crystal & space group & system & theory & remark & result \\
\hline
HfSTe & Aem2 & +2.25% [001]/[010] shear strain & HSE06+D3(BJ) & doubtful & calculated smallest direct gap 0.971 eV \\
HfNb$_{5}$WN$_{7}$ & I4mm & - & MACE-MPA-0 (machine-learned potential) & - & energy of formation -0.97 eV/atom \\
MgCdZn4Te6 & P3m1 & - & PBE0-1/3 & - & calculated smallest direct gap 3.066 eV \\
platinum ditelluride (PtTe$_{2}$) & Pa-3 & - & PET-MAD-S 1.6 (machine-learned potential) & - & shear modulus (Hill average) 9.30 GPa; Young's modulus (Hill average) 26.93 GPa; elastic constant C11 94.21 GPa; elastic constant C12 83.05 GPa; elastic constant C44 13.09 GPa; Poisson's ratio (Hill average) 0.448 \\